BaIr4In6, (001)-oriented slab, film thickness ~10 Å, plane indexed on the ordered lattice, Al replacing the outermost In atoms by HSE06 (remark: doubtful: this k-mesh is coarse for a metal) -> workfunction 3.79 eV
HfNbInC (11-20) surface in P-3m1, #164, slab thickness = 4.8 Å by HSE06 -> workfunction 3.77 eV
HfZrTiTe6 in Cm, sheet, 2 layers by rev-vdW-DF2 -> workfunction 5.06 eV
Mn2Fe2Co3 in Imm2, (100) surface, 3.6 Å film by PBEsol (remark: doubtful) -> workfunction 4.31 eV